Calculated properties

Ta7Mo (space group P4/mmm) / PBEsol / V/N: 17 Å³/atom